DFT results

BAl2As2Sb (#156)
functional: GGA-PBEsol
heat of formation: 0.12 eV atom⁻¹